(0 1 0)-oriented Ga2AsN surface [Cm], 5.3 Å thick layer by DFT-PBEsol -> calculated minimum direct band gap 1.355 eV